Q: What does r²SCAN molecular dynamics give for one impact of a neutral 25 eV Ar atom on adsorbate-free monoclinic HfO₂(1̄11) (polar angle 30° from the surface normal, flight line 0.55 Å from Hf 1.2 Å down from the top and 1.68 Å from O 0.6 Å down from the top, slab temperature 0 K, depth = distance below the highest host atom, negative if above) (remark: one trajectory, not a mean)?
A: The distance from the projectile to its nearest atom (at 37 fs) is 1.93 Å, the distance from the projectile to its nearest atom (at 45.6 fs) is 2.48 Å, the distance from the projectile to its nearest atom (at 54.2 fs) is 2.78 Å, the distance from the projectile to its nearest atom (at 62.7 fs) is 3.03 Å, the distance from the projectile to its nearest atom (at 71.1 fs) is 3.32 Å and the distance from the projectile to its nearest atom (at 79.6 fs) is 3.71 Å.